First-principles data

| Compound | Space group | Functional | Incompressibility [GPa] | measured |
|---|---|---|---|---|
| Hg8Se3STe4 | No. 156 | PET-OMat-S (machine-learned potential) | 36 | - |
| AlN | Fm-3m | DFT-LDA | 267 | bulk modulus 221 GPa (rock-salt, high-pressure phase, zero-pressure value, energy-dispersive XRD) |
| ScCdInO4 | R3m | DFT (PBE) | 132 | - |
| Ga3In5P4Sb4 | No. 6 | MACE-MPA-0 (machine-learned potential) | 53 | - |